Y6Sn2BiSe3 in C2/m / r2SCAN+rVV10 / mean Bader charge on yttrium atoms: 1.71 e / mean Bader charge on tin atoms: -1.96 e / mean Bader charge on bismuth atoms: -1.71 e / mean Bader charge on selenium atoms: -1.54 e
Ti₃MoGa in C2/m, no. 12 / DFT (r2SCAN) / mean Bader charge on titanium atoms: 0.86 e / mean Bader charge on molybdenum atoms: -1.35 e / mean Bader charge on gallium atoms: -1.23 e
K₂CdBiH in P2₁/m, no. 11 / r2SCAN+rVV10 / mean Bader charge on potassium atoms: 0.76 e / mean Bader charge on cadmium atoms: 0.23 e / mean Bader charge on bismuth atoms: -1.16 e / mean Bader charge on hydrogen atoms: -0.58 e
Sr₃Ga₃Al in C2/m, no. 12 / DFT (r2SCAN) / mean Bader charge on strontium atoms: 1.28 e / mean Bader charge on gallium atoms: -1.33 e / mean Bader charge on aluminum atoms: 0.13 e
ZrPd2Au6 in C2/m / DFT (r2SCAN) / mean Bader charge on zirconium atoms: 1.90 e / mean Bader charge on palladium atoms: -0.18 e / mean Bader charge on gold atoms: -0.26 e
Sr₂RhPuO₆ in P2₁/c, no. 14 / r2SCAN+U / mean Bader charge on strontium atoms: 1.62 e / mean Bader charge on rhodium atoms: 1.43 e / mean Bader charge on plutonium atoms: 2.47 e / mean Bader charge on oxygen atoms: -1.19 e
CoSnF₆ in R-3, no. 148 / r2SCAN+U / mean Bader charge on cobalt atoms: 1.60 e / mean Bader charge on tin atoms: 2.87 e / mean Bader charge on fluorine atoms: -0.75 e
Ca₂LaScSe₄ in P2/m, no. 10 / r2SCAN+rVV10 / mean Bader charge on calcium atoms: 1.43 e / mean Bader charge on lanthanum atoms: 1.60 e / mean Bader charge on scandium atoms: 1.63 e / mean Bader charge on selenium atoms: -1.52 e
Sc₂Ir₃Si in P6₃/mmc, no. 194 / DFT (r2SCAN) / mean Bader charge on scandium atoms: 1.63 e / mean Bader charge on iridium atoms: -1.40 e / mean Bader charge on silicon atoms: 0.94 e
Ca3Au5Zn6 in Pmmn / DFT (r2SCAN) / mean Bader charge on calcium atoms: 1.44 e / mean Bader charge on gold atoms: -1.11 e / mean Bader charge on zinc atoms: 0.21 e
BaCaPd4In2 in P-6m2 / DFT (r2SCAN) / mean Bader charge on barium atoms: 1.25 e / mean Bader charge on calcium atoms: 1.41 e / mean Bader charge on palladium atoms: -0.81 e / mean Bader charge on indium atoms: 0.30 e
La2Ru3Ge in R-3m / DFT (r2SCAN) / mean Bader charge on lanthanum atoms: 1.24 e / mean Bader charge on ruthenium atoms: -0.72 e / mean Bader charge on germanium atoms: -0.31 e
SrIrSn₂ in P2₁/m, no. 11 / DFT (r2SCAN) / mean Bader charge on strontium atoms: 1.42 e / mean Bader charge on iridium atoms: -1.47 e / mean Bader charge on tin atoms: 0.02 e
Li8Sb2Te in Immm / DFT (r2SCAN) / mean Bader charge on lithium atoms: 0.87 e / mean Bader charge on antimony atoms: -2.54 e / mean Bader charge on tellurium atoms: -1.86 e
YScO3 in R-3 / DFT (r2SCAN) / mean Bader charge on yttrium atoms: 2.20 e / mean Bader charge on scandium atoms: 2.10 e / mean Bader charge on oxygen atoms: -1.43 e
Y₃NiPd₂In₃ in P-62m, no. 189 / DFT (r2SCAN) / mean Bader charge on yttrium atoms: 1.67 e / mean Bader charge on nickel atoms: -0.86 e / mean Bader charge on palladium atoms: -1.56 e / mean Bader charge on indium atoms: -0.34 e
Na₂HfTe₃ in C2/m, no. 12 / r2SCAN+rVV10 / mean Bader charge on sodium atoms: 0.85 e / mean Bader charge on hafnium atoms: 1.91 e / mean Bader charge on tellurium atoms: -1.20 e
MnSn2SbS5 in Cmc21 / r2SCAN+rVV10 / mean Bader charge on manganese atoms: 1.20 e / mean Bader charge on tin atoms: 1.05 e / mean Bader charge on antimony atoms: 1.30 e / mean Bader charge on sulfur atoms: -0.92 e
Sr3CaI2Br6 in C2/m / r2SCAN+rVV10 / mean Bader charge on strontium atoms: 1.58 e / mean Bader charge on calcium atoms: 1.58 e / mean Bader charge on iodine atoms: -0.76 e / mean Bader charge on bromine atoms: -0.80 e
Zr₅O₂N₅ in C2/m, no. 12 / DFT (r2SCAN) / mean Bader charge on zirconium atoms: 2.33 e / mean Bader charge on oxygen atoms: -1.40 e / mean Bader charge on nitrogen atoms: -1.77 e
Ge₂VO₆ in C2/c, no. 15 / r2SCAN+U / mean Bader charge on germanium atoms: 2.54 e / mean Bader charge on vanadium atoms: 2.26 e / mean Bader charge on oxygen atoms: -1.22 e
Mg₅Pd₆Ga in Immm, no. 71 / DFT (r2SCAN) / mean Bader charge on magnesium atoms: 1.59 e / mean Bader charge on palladium atoms: -1.39 e / mean Bader charge on gallium atoms: 0.39 e
CaNi2Sn in P63/mmc / DFT (r2SCAN) / mean Bader charge on calcium atoms: 1.40 e / mean Bader charge on nickel atoms: -0.59 e / mean Bader charge on tin atoms: -0.23 e
NaZn₂InCl₆ in C2/c, no. 15 / r2SCAN+rVV10 / mean Bader charge on sodium atoms: 0.89 e / mean Bader charge on zinc atoms: 1.19 e / mean Bader charge on indium atoms: 0.81 e / mean Bader charge on chlorine atoms: -0.68 e
LaFeNi₃Cu in P-6m2, no. 187 / DFT (r2SCAN) / mean Bader charge on lanthanum atoms: 1.44 e / mean Bader charge on iron atoms: 0.14 e / mean Bader charge on nickel atoms: -0.43 e / mean Bader charge on copper atoms: -0.29 e
V4InGeC2 in P-6m2 / DFT (r2SCAN) / mean Bader charge on vanadium atoms: 1.23 e / mean Bader charge on indium atoms: -0.51 e / mean Bader charge on germanium atoms: -0.79 e / mean Bader charge on carbon atoms: -1.82 e
SnSeS in Pmn21 / r2SCAN+rVV10 / mean Bader charge on tin atoms: 1.53 e / mean Bader charge on selenium atoms: -0.68 e / mean Bader charge on sulfur atoms: -0.85 e
ScRhAl₅ in P4/mmm, no. 123 / DFT (r2SCAN) / mean Bader charge on scandium atoms: 1.33 e / mean Bader charge on rhodium atoms: -4.47 e / mean Bader charge on aluminum atoms: 0.63 e
rhombohedral TbOF / DFT (r2SCAN) / mean Bader charge on terbium atoms: 2.25 e / mean Bader charge on oxygen atoms: -1.41 e / mean Bader charge on fluorine atoms: -0.84 e
Mg₂Zn in P-62m, no. 189 / DFT (r2SCAN) / mean Bader charge on magnesium atoms: 1.41 e / mean Bader charge on zinc atoms: -2.81 e
Hf₄NiGe₄ in C2/m, no. 12 / DFT (r2SCAN) / mean Bader charge on hafnium atoms: 1.41 e / mean Bader charge on nickel atoms: -0.57 e / mean Bader charge on germanium atoms: -1.27 e
Ca2Pd5Au12 in R-3m / DFT (r2SCAN) / mean Bader charge on calcium atoms: 1.53 e / mean Bader charge on palladium atoms: -0.05 e / mean Bader charge on gold atoms: -0.23 e